Simulation summary

Q: What does MACE-MPA-0 (machine-learned potential) give for alpha-stannous oxide in #129 (initial symmetry P4/nmm) (remark: doubtful: it includes the strain energy of another functional's geometry)?
A: The energy relative to the Cmce (form 1) structure is -109.2 meV/atom.